Calculated properties

Q: What does rev-vdW-DF2 give for Zr in place of one Cu atom 3.6 Å below the Cu(100) surface (remark: this method missed its lab check on pure metals)?
A: The E_sub (Zr replacing Cu, solid Zr and Cu as references) is 0.40 eV and the energy of segregation from the corresponding site 5.4 Å deep to this site (negative if favorable) is 0.09 eV.

Task: estimate the LDA result for polar orthorhombic (Pca21) Hf0.5Zr0.5O2 with Ba on 6.25% of the cation sites and compensating vacancies on 3.12% of the O sites ((001) film, -2% biaxial strain, one Hf15Zr15Ba2O62 SQS, lowest-barrier unconstrained switching path found, 32 f.u.) (remark: not checked against measurements; the path passes a structure below both polar states).
Answer: barrier height for polarization switching 11.8 meV per formula unit

Q: What does r²SCAN give for a Si vacancy near the interface of Si2N2O on Si(001) (5.0 Å into the Si from interface 2, at a site bonded to 4 Si, Fermi level at the VBM of Si, against Si) (remark: one site in one model; a nearby site is lower; a lower state of another sort isn't counted; not checked against measurements)?
A: The E^f (q = -1) is 3.80 eV.

Task: estimate the DD-RSH-CAM result for Pd in an interstitial position (Pd_i) in rhombohedral BaTiO3 (R3m) (remark: a lower state may be missing; less sure for a partly filled d or f shell; a charge may not be stable; this method missed its lab check).
Answer: trap level E_t − E_v (2+/1+) 3.54 eV, trap depth E_c − E_t (2+/1+) 1.65 eV, trap level E_t − E_v (1+/0) 3.66 eV and trap depth E_c − E_t (1+/0) 1.53 eV

Q: What does r2SCAN+rVV10 with HSE06 band edges give for Ba on Cd's site in wurtzite CdSe (P63mc) (remark: a further charge may be stable)?
A: The stable dopant charge state q (the only one) is 0.00 e.

Q: What does r2SCAN+rVV10 give for the reaction 1/2 S2(g) → S(surface) on initially bare TiN(100), after adsorbing 11.2 S per nm² (0.71 nm² cell) (remark: not checked against measurements; a rebuilt layer, which a real surface needn't reach)?
A: The mean energy of reaction for building up this coverage from zero is -1.25 eV and the mean energy change of the reaction on going from 8.4 nm⁻² to this coverage is -0.77 eV.

Task: estimate the PBEsol ΔSCF on r2SCAN geometries result for the N-F pair (N_O–F_O) in MgO (charge 0, atom: N with 6 Mg at 2.04 to 2.08 Å, part of the defect) (remark: such values missed their lab check).
Answer: N 1s core-level shift with respect to N_O in the -1 charge state 0.55 eV

Task: estimate the r²SCAN result for an O atom (bonded to 3 Zn; 3.05 Å from the defect) at an O vacancy holding two H (charge +2; as one H on metal and a hydroxyl; the missing O was bonded to 1 Ga and 3 Zn; nearest metals Zn at 1.7 Å, Zn at 2.0 Å, Zn at 2.9 Å, Ga at 3.0 Å and Zn at 3.1 Å) in amorphous ternary oxide containing gallium and zinc in a mole ratio of 1 to 2 (remark: not checked against measurements; a learned potential made the glass; includes a lasting rearrangement of the glass; without the cell's charged background, about 0.2 eV higher per unit of positive charge; with the core hole its sign may differ).
Answer: O 1s binding energy shift in the initial-state approximation, relative to the O mean in the pristine film -0.56 eV and O 1s binding energy shift without final-state effects, relative to the same atom in the absence of the defect 0.17 eV

Task: estimate the r²SCAN result for magnesium at the coherent Rh(111)//Ru(0001) interphase boundary (0.75 nm² of interface per solute atom, supercell with 1:1 surface cells, rotation angle 0°, in-plane strains in Ru of -0.6% and -0.6%) (remark: this method missed its lab check; an idealized interface, with no sites tried inside the Ru; the host has moments that may be an artifact; the conductor would break within itself first).
Answer: change in ideal work of separation per segregant atom, Rice-Wang thermodynamic model, segregant on the Ru fracture surface (negative if embrittling) 0.10 eV and areal change in interface separation energy caused by the solute, solute left on the Ru surface 0.02 J/m^2

Task: estimate the LDA result for polar orthorhombic (Pca21) ZrO2 with N on 3.12% of the anion sites and compensating vacancies on 1.56% of the O sites ((111) film at -2% biaxial strain, Zr32O61N2 cell, uniform polarization reversal with oxygen crossing the cation planes, through Pbcm) (remark: not checked against measurements).
Answer: barrier height for polarization switching 134.8 meV per formula unit, E_reversed − E_initial (dopants fixed in place) 16.7 meV per formula unit and P_sp (half the switching charge along c) 67.9 μC/cm2

Q: What does r²SCAN give for GaAlAs2 (P-4m2) with Si on 6.25% of the Ga sites (6.8×10²⁰ cm⁻³) (ordered alloy, periodic array of neutral dopants, at the undoped r2SCAN lattice, no spin-orbit coupling) (remark: not checked against measurements)?
A: The shift with doping of the lowest-lying state of the split conduction band minimum (CBM) is -0.224 eV, the spectral weight (split conduction band edge, lowest level) is 35 %, the ΔE of the second-lowest split CBM level (doped minus undoped) is -0.066 eV, the fraction of conduction-band-edge spectral weight in the second lowest of the split levels is 48 %, the energy shift upon doping of the third-lowest level of the split conduction band minimum is 0.031 eV and the SW of the third-lowest conduction-band-edge sublevel is 12 %.

Q: What does r2SCAN on HSE06 geometries give for the Si-Mg pair (Si_In–Mg_In) in bixbyite In2O3 (charge +1, spin 1/2, on the In site with 6 O at a mean 2.18 Å and the In site with 6 O at a mean 2.19 Å, about C1 symmetry, nucleus: In with 6 O at 2.13 to 2.34 Å, 2.13 Å from the atom with the most spin) (remark: a lower, rearranged state exists)?
A: The C_Q(¹¹⁵In) is 77.6 MHz and the Voronoi atomic spin population ρ is -0.009 electrons.

Q: What does PBE0-D3(BJ)/SMD//B3LYP-D4 give for Si nitride Si-N bond cleavage by HF2⁻ (SiF3-NHSi(NH2)3 cluster, aqueous phase) (3 extra explicit H2O, [etchant] = 1 M, associative pathway) (remark: this method missed its lab check; another path, with a much lower barrier, may be taken instead; ωB97M-V's Si-N barriers are far below those from measured etch rates)?
A: The ΔG‡(25 °C, largest rise from reactants or any earlier minimum) is 38.2 kJ/mol and the log₁₀(k_TST/s⁻¹) per bond (25 °C, [etchant] = 1 M) is 6.1.

Task: estimate the r²SCAN result for a Hf atom (bonded to 1 H at 2.04 Å and 6 O at 2.06 to 2.26 Å; bonded to the added H; 2.9 Å into the orthorhombic Hf0.5Zr0.5O2 from the electrode's outer plane that the polarization points towards) at interstitial H (1.4 Å outside the electrode's outer plane that the polarization points towards) in a stack of orthorhombic Hf0.5Zr0.5O2 sandwiched between W(001) electrodes (remark: one small model of the interface).
Answer: Bader charge on Hf in the ground state 2.58 e and electron gain on the core-hole atom in bands within about 1 eV of the Fermi level 0.75

Q: What does binary-encounter-Bethe (BEB) theory on G0W0 levels//ωB97X-D3(BJ) give for gaseous PtCl(CO) (name: carbonylchloroplatinum) (remark: not checked against measurements)?
A: The total electron-impact ionization cross section Q_ion(12 eV) is 0.630 Å², the total electron-impact ionization cross section Q_ion(15 eV) is 2.38 Å², the total electron-impact ionization cross section Q_ion(20 eV) is 5.13 Å², the total electron-impact ionization cross section Q_ion(30 eV) is 9.03 Å², the total electron-impact ionization cross section Q_ion(50 eV) is 12.2 Å² and the total electron-impact ionization cross section Q_ion(70 eV) is 12.9 Å².

Q: What does r2SCAN+rVV10 give for the etch step (*Si)SiH3 + *Si-H → *Si-*Si + SiH4(g) (SiH4 leaving, with a neighbour's H; once the site has reacted with 2 H2) on H/Si(110) at a coverage of one H on every top-layer Si atom (supercell cross-section 1.25 nm²) (remark: its k-points omit Γ, so the gap may be too wide)?
A: The energy of the highest occupied state of the initial slab, referenced to vacuum is -5.33 eV and the slab LUMO energy vs. vacuum before the reaction step is -3.22 eV.

Task: estimate the r2SCAN+rVV10 on rescaled r2SCAN geometries result for interstitial S in WSi2 (I4/mmm) (under 1 bar of S2, if no compound forms) (remark: not checked against measurements).
Answer: log₁₀ solubility of S (S/host atomic ratio) at 100 °C -93.1, log₁₀ solubility of S (S/host atomic ratio) at 400 °C -53.9 and log₁₀ solubility of S (S/host atomic ratio) at 800 °C -35.7

Task: estimate the r2SCAN+rVV10 result for a free-standing (101) film of 7 cation layers cut from polar orthorhombic (Pca21) ZrO2 (polar axis c, bare) (remark: not checked against measurements; it may have no barrier to the lower form; only metastable).
Answer: interlayer spacing between cation layers 1 and 2 (numbered from the positively polarized surface) 1.823 Å and interlayer spacing between cation layers 2 and 3 (numbered from the positively polarized surface) 1.778 Å

Q: What does harmonic transition-state theory on rev-vdW-DF2 give for the reaction MoOF4* → MoOF3* + F* on Mo(321) (remark: this method missed its lab check on barriers; it probably has a faster way to split; no saddle, as the path falls straight to the products; further bonds break past the saddle)?
A: The log10(k_f/s⁻¹) at 200 °C is 12.7, the log10(k_f/s⁻¹) at 300 °C is 12.8, the log10(k_f/s⁻¹) at 400 °C is 12.8, the 300 °C reverse rate constant per site at unit coverages, log10(k/s⁻¹) is -0.4 and the log10 of the reactive sticking coefficient at 300 °C is 0.0.

Q: What does RPBE//rev-vdW-DF2 give for SiH4* dissociating to SiH3* + H* on Ni/Si-terminated NiSi(111) at 0.6 iPr-dad/nm² (1.54 nm² cell, iPr-dad: 1,4-diisopropyl-1,4-diazabutadiene) (remark: the clean surface's cell may differ in width; the clean surface's value is doubtful; it binds differently on the clean surface)?
A: The coverage-induced shift of the transition-state energy from its clean-surface value, both relative to the gas phase is 0.06 eV.

Task: estimate the PBEsol result for the band of the Si-O stretch of O bonded to Hf and Si (mixed with the Hf-O stretch of O bonded to Hf and Si; one mode per cell) at the reacting site before the step O-Hf(C5H5)(NMe2)2* → O-HfH(C5H5)(NMe2)* + MeN=CH2 (earlier: HfCp(NMe2)3 binds at O-H and loses NMe2 as HNMe2) on α-cristobalite SiO2(101) with 4.9 single silanols per nm² (1.6 nm² cell) (remark: not checked against measurements).
Answer: IR intensity per cell with the field normal to the surface 140 km/mol

Task: estimate the harmonic transition-state theory on r2SCAN+rVV10//rev-vdW-DF2 result for the reaction Ti(CH3)2Cp2* → Ti(cyclo[CCHCHCHCH])(CH3)2(Cp)* + H* on Si-terminated TiSi(210) (axes b < c < a) (remark: the same calculation in rev-vdW-DF2 missed its lab check on barriers; an adsorbate's ring lies on the surface, and has nearly left its metal).
Answer: 300 °C reverse rate constant per site at unit coverages, log10(k/s⁻¹) -1.7

Task: estimate the r²SCAN result for a Ge dangling bond (backed by two Si and one Ge) near the interface of SiO2 on relaxed Si0.75Ge0.25(001) (0.9 Å into the Si0.75Ge0.25 from interface 1, total charge 0, reaction: Ge• + HCl → Ge-Cl + H) (remark: one path at one site in one model; the released atom ends up bonded, not free; an end point may not be fully relaxed; more than one step, with one saddle converged; not checked against measurements).
Answer: transition-state energy relative to the isolated neutral dangling bond and gas-phase HCl 1.04 eV

Task: estimate the r²SCAN result for F_i in a-InGaZnO4 (quench rate 270 K/ps) (remark: a learned potential made the glass; not checked against measurements; a lower hop is often missed; one hop doesn't show how mobile it is).
Answer: spread (standard deviation) across sites of the lowest one-hop diffusion barrier of F, charge -1 0.52 eV